{"formula": "Zr3TiSb2As2", "sg": "P3m1, no. 156", "case": "neutral titanium-on-antimony antisite defect (Ti_Sb) (next to 3 Ti and 3 Zr), 32-atom cell", "xc": "v2-sregTM", "density of states N(E) averaged over approximately E_F ± 0.4 eV [states/eV per atom]": 0.613}